Calculated properties

Task: estimate the DFT (LDA) result for HgZnSe₂ (P6₃mc).
Answer: lowest zone-center optical phonon frequency (negative if imaginary) 22.28 cm-1

Q: What does SevenNet-l3i5 (machine-learned potential) give for BeMg₃Se₂Te₂ (Pmm2)?
A: The lowest zone-center optical phonon frequency (negative if imaginary) is 45.45 cm-1.

Task: estimate the PET-OMat-S (machine-learned potential) result for Ta₃MnIr₄ (Cmmm).
Answer: lowest zone-center optical phonon frequency (negative if imaginary) 76.84 cm-1

Task: estimate the PET-OMat-S (machine-learned potential) result for Ga₄Y₃N₇ (R3m).
Answer: lowest zone-center optical phonon frequency (negative if imaginary) -227.2 cm-1

Task: estimate the PET-MAD-S 1.6 (machine-learned potential) result for In₄GaSb₅ (R-3m).
Answer: lowest zone-center optical phonon frequency (negative if imaginary) 37.56 cm-1

Q: What does PET-OMat-S (machine-learned potential) give for Rb4PtAs2 (R-3m)?
A: The lowest zone-center optical phonon frequency (negative if imaginary) is 36.75 cm-1.

Task: estimate the PET-OMat-S+D3(BJ) (machine-learned potential) result for C8H6N2S6 (P21/c) (at 1 GPa).
Answer: lowest zone-center optical phonon frequency (negative if imaginary) 56.84 cm-1

Q: What does MACE-MPA-0 (machine-learned potential) give for Pt₄Cu₃AgSb₈ (P-3m1)?
A: The lowest zone-center optical phonon frequency (negative if imaginary) is 39.19 cm-1.